DFT results

(110) orthorhombic Sc$_{3}$ZnN surface (space group Cmcm, No. 63), film 9.4 angstroms in thickness
functional: HSE06 hybrid DFT
remark: doubtful: it includes the strain energy of another functional's geometry
γ$_{surf}$: 1.4 J m-2

(101) tetragonal Ca$_{2}$Ag surface (space group I4/mcm, No. 140), film 12.2 angstroms in thickness
functional: r2SCAN meta-GGA
γ$_{surf}$: 0.6 J m-2

(11$\bar{2}$0) trigonal RbGeSbBr$_{6}$ surface (space group P312, No. 149), film 3.6 angstroms in thickness
functional: r2SCAN meta-GGA
remark: doubtful: it includes the strain energy of another functional's geometry
γ$_{surf}$: 0.2 J m-2

(11$\bar{2}$0) trigonal Hf$_{2}$PdNi$_{3}$Al$_{2}$ surface (space group P3m1, No. 156), film 8.2 angstroms in thickness
functional: PET-OMat-S (machine-learned potential)
γ$_{surf}$: 1.9 J m-2

(10$\bar{1}$0) hexagonal WNi$_{2}$ surface (space group P6/mmm, No. 191), film 3.5 angstroms in thickness
functional: HSE06 hybrid DFT
remark: doubtful: it includes the strain energy of another functional's geometry
γ$_{surf}$: 2.4 J m-2

(110) tetragonal Mg$_{2}$Rh$_{3}$In surface (space group P4/mmm, No. 123), film 8.9 angstroms in thickness
functional: HSE06 hybrid DFT
remark: doubtful: it includes the strain energy of another functional's geometry
γ$_{surf}$: 1.6 J m-2

(110) monoclinic Au$_{5}$Cu$_{2}$ surface (space group C2/c, No. 15), film 8.9 angstroms in thickness
functional: r2SCAN meta-GGA
γ$_{surf}$: 1.0 J m-2

(010) monoclinic trivanadium tetrasulfide surface (space group C2/m, No. 12), film 7.9 angstroms in thickness
functional: r2SCAN meta-GGA
remark: not the ground state; doubtful
γ$_{surf}$: 0.7 J m-2

Sr2CaBN3 (space group P4/mmm), (110) surface, 10.4 Å film
functional: HSE06 hybrid DFT
γ$_{surf}$: 0.5 J m-2

Mn3Ir (space group Pm-3m), (111) surface, 8.2 Å film
functional: DFT-LDA
remark: doubtful: it includes the strain energy of another functional's geometry
γ$_{surf}$: 2.8 J m-2

(100) orthorhombic Hg$_{3}$STe$_{2}$ surface (space group Imm2, No. 44), film 4.5 angstroms in thickness
functional: r2SCAN meta-GGA
γ$_{surf}$: 0.1 J m-2

(100) tetragonal VWRu surface (space group P4/nmm, No. 129), film 6.1 angstroms in thickness
functional: PET-OMat-S (machine-learned potential)
γ$_{surf}$: 2.9 J m-2

(010) monoclinic Ag$_{2}$AuGaF$_{6}$ surface (space group C2/m, No. 12), film 12.8 angstroms in thickness
functional: HSE06 hybrid DFT
γ$_{surf}$: 0.2 J m-2

(11$\bar{2}$0) rhombohedral La$_{2}$Sc$_{3}$ surface (space group R$\bar{3}$m, No. 166), film 6.8 angstroms in thickness
functional: GGA-PBEsol
γ$_{surf}$: 1.1 J m-2

hashemite (barium chromate), (100) surface plane, film 13.5 angstroms in thickness
functional: GGA-PBEsol
γ$_{surf}$: 0.5 J m-2

(100) tetragonal Ti$_{2}$Al$_{3}$ surface (space group I4/mmm, No. 139), film 4.2 angstroms in thickness
functional: EAM (force field)
γ$_{surf}$: 1.3 J m-2

(110) tetragonal Nb$_{2}$Co$_{2}$GaSb surface (space group I$\bar{4}$2d, No. 122), film 4.1 angstroms in thickness
functional: DFT-LDA
remark: doubtful: it includes the strain energy of another functional's geometry
γ$_{surf}$: 2.4 J m-2

Mg3Au2Zn (space group P4/mmm), (110) surface, 11.7 Å film
functional: SevenNet-0 (machine-learned potential)
γ$_{surf}$: 0.7 J m-2

(010) orthorhombic ZrPdSn surface (space group Pnma, No. 62), film 6.8 angstroms in thickness
functional: MACE-MPA-0 (machine-learned potential)
remark: doubtful
γ$_{surf}$: 1.3 J m-2

MgSc5Ir4 (space group P4/mmm), (110) surface, 8.9 Å film
functional: r2SCAN+SOC
remark: doubtful: it includes the strain energy of another functional's geometry
γ$_{surf}$: 1.7 J m-2

MnPt2Zn8 (space group Immm), (010) surface, 3.5 Å film
functional: r2SCAN meta-GGA
remark: not the ground state
γ$_{surf}$: 1.0 J m-2

(11$\bar{2}$0) rhombohedral In$_{5}$NAs$_{3}$Sb surface (space group R3m, No. 160), film 6.3 angstroms in thickness
functional: HSE06 hybrid DFT
remark: doubtful: it includes the strain energy of another functional's geometry
γ$_{surf}$: 0.4 J m-2

(100) tetragonal CaPtGeSi$_{2}$ surface (space group I4mm, No. 107), film 12.8 angstroms in thickness
functional: MACE-MPA-0 (machine-learned potential)
γ$_{surf}$: 0.8 J m-2

(010) orthorhombic PdNiTe surface (space group Pnma, No. 62), film 3.7 angstroms in thickness
functional: GGA-PBEsol
γ$_{surf}$: 0.8 J m-2